Bi₂Sb(11-22) slab (P-3m1) by r2SCAN+rVV10 => surface energy 0.42 J/m²
Cs9Sc(BO3)4 (C2), (20-1) surface by DFT-r2SCAN => surface energy 0.22 J/m²
LiBe₅NOF₁₂(110) slab (C2) by r2SCAN+D3 (remark: may be polar) => surface energy 0.23 J/m²
Tl₃FeS₄(001) slab (C2) by DFT-r2SCAN (remark: perhaps lowered by a distortion) => surface energy 0.31 J/m²
AcInGa(11-24) slab (P6₃mc) by r2SCAN+rVV10 => surface energy 1.10 J/m²
TiTaRe2 (P4/mmm), (101) surface by DFT-r2SCAN => surface energy 3.50 J/m²
Ba3Tb4O9 (P21), (100) surface, another cut by DFT-r2SCAN (remark: perhaps lowered by a distortion) => surface energy 0.89 J/m²
double perovskite Ba₂InTaO₆(110) slab by DFT-r2SCAN => surface energy 1.44 J/m²
CsIO₃(10-14) slab (R3m) by r2SCAN+rVV10 => surface energy 0.42 J/m²
Lu₇BiMo₄O₂₄(1-10) slab (P1) by r2SCAN+U => surface energy 0.87 J/m²
LuMg₂S₃(10-13) slab (P-3m1) by DFT-r2SCAN => surface energy 0.64 J/m²
NaSnCl₃(11-26) slab (R3c) by r2SCAN+rVV10 => surface energy 0.22 J/m²